| Crystal | Symmetry | System | Method | Remark | Formation enthalpy [eV per atom] | experiment |
|---|---|---|---|---|---|---|
| wurtzite SiC | - | started as wurtzite | AM05 | - | -0.26 | SiC (β, cubic, F-43m): formation enthalpy = -65.3 kJ/mol (298 K) |
| Sb2OSe2 | P4/nmm | - | PBE+D3(BJ) | - | -0.56 | - |
| Ta₆AlSiC₄ | P6̄m2, hexagonal | - | PBE | - | -0.59 | - |
| Ba3V2O5F2 | I4/mmm | - | PBE+U | - | -3.14 | - |
| AgInSnO₄ | Pmc2₁, orthorhombic | - | PBE | - | -1.20 | - |
| PbSi₇C₈ | P3m1, trigonal | - | PET-OMat-S (machine-learned potential) | - | 0.07 | - |
| Nb₂MoWFe₈ | P3m1, trigonal | - | r2SCAN | doubtful: it includes the strain energy of another functional's geometry | 0.16 | - |
| Ni₂AsI | R3m, rhombohedral | - | PBE | doubtful: it includes the strain energy of another functional's geometry | 0.13 | - |
| LaYNb2O8 | C2 | - | PBEsol | - | -3.27 | - |
| In5AlP4As2 | Cm | - | MACE-MPA-0 (machine-learned potential) | - | -0.29 | - |
| Cd₂PbP₂ | P4̄m2, tetragonal | - | vdW-DF-cx | - | 0.14 | - |
| MgZnHf₂O₆ | R3, rhombohedral | - | MACE-MPA-0 (machine-learned potential) | - | -3.07 | - |